First-principles data

Q: What does PBEsol give for HfO2: polar orthorhombic HfO2 with 1 O and 2 Ti added, and 2 Hf removed, in charge state −2, structure 3f907e?
A: The E<sub>rel</sub> (start = 0) is -0.17 eV.

Task: estimate the PBEsol result for Si: the Si(001) surface with 1 Cl, 1 P and 4 H added, structure 935fc3.
Answer: E<sub>rel</sub> (start = 0) -3.80 eV